Computed values

According to hybrid DFT (HSE06), the adsorbed Ni atom on suspended monolayer SnSe with the puckered, black-phosphorus-like structure (remark: the same atoms are lower as another defect; such sites, shapes and spins missed their lab check) has a height of nickel above the surface atomic plane of the 2D layer (charge state +1) of 0.31 Å, a net atomic charge of Ni from Bader analysis, charge state +1 of 0.25 e, a μ_spin, net, at charge 0 of 0.0 μB, a shortest Ni–Se bond length, charge state 0 of 2.27 Å, a height of nickel above the surface atomic plane of the 2D layer (charge state 0) of 0.06 Å and a net atomic charge of Ni from Bader analysis, charge state 0 of -0.08 e.